DFT results

CsZn2(BO3)Cl2 (space group R32), electrons in the conduction band by r2SCAN + spin-orbit coupling -> thermopower at 600 K for a doping level of 1e+18 cm⁻³ -492 μV/K, thermopower at 600 K for a doping level of 1e+19 cm⁻³ -297 μV/K, thermopower at 600 K for a doping level of 1e+20 cm⁻³ -123 μV/K
BaMgSiS4 (space group P2_1/m) by r2SCAN -> Fröhlich polaron constant α of conduction electrons 3.96, binding energy of the electron polaron 110 meV, polaron mass for electrons 3.3 mₑ, Fröhlich polaron coupling constant for holes 4.15, hole polaron binding energy 119 meV, average LO phonon energy 26 meV
La10Sn4O3 (space group I4/mmm) by r2SCAN -> highest phonon energy ħω_max 45 meV
LaTe2 (space group Pma2) by r2SCAN + spin-orbit coupling (remark: The undoped crystal's own electrons and holes change the coefficient by 10 μV/K or more up to 10²⁰ per cm³ at 300 K, up to 10²⁰ at 600 K and up to 10²⁰ at 900 K, and the second set's often at heavier doping and lower temperature too. Those values hang on the overlap, and on giving electrons and holes the same relaxation time. r2SCAN can close a real gap. HSE06 gives these bands no gap) -> intrinsic Seebeck coefficient along the a axis at 300 K 97 μV/K, intrinsic Seebeck coefficient along the a axis at 600 K 102 μV/K, intrinsic Seebeck coefficient along the a axis at 900 K 100 μV/K, intrinsic Seebeck coefficient along the b axis at 300 K 55 μV/K, intrinsic Seebeck coefficient along the b axis at 600 K 43 μV/K, intrinsic Seebeck coefficient along the b axis at 900 K 39 μV/K